Calculated properties

SrAg4Bi2 (space group R-3m) / optB86b-vdW / density: 9.21 g/cm³ / energy above competing phases: 68 meV/atom / states at Fermi level: 0.17 per eV per atom
BaSiS3 (space group P-1) / r2SCAN / density: 3.18 g/cm³ / energy above competing phases: 23 meV/atom / cohesive energy: 4.66 eV/atom
(NO2)BF4 (space group I-4) / optB86b-vdW / magnetic moment: 0.00 μB/atom
YPd2Be2 (space group I4/mmm) / r2SCAN / density: 7.00 g/cm³ / states at Fermi level: 0.451 per eV per atom